DFT results

When AlGa7B16 (space group P6/mmm) is calculated with PBEsol (remark: doubtful: the cell and its end members may not have kept one structure), the energy of mixing ΔE_mix (reference states: AlB₂ and GaB₂, both in space group P6/mmm) is 4.866 meV per atom.
When ordered Al₀.₇₅Ga₀.₂₅B₂ (space group Fmmm, no. 69) is calculated with RPA@r2SCAN, the energy of mixing ΔE_mix (reference states: AlB₂ and GaB₂, both in space group P6/mmm) is 13.56 meV per atom.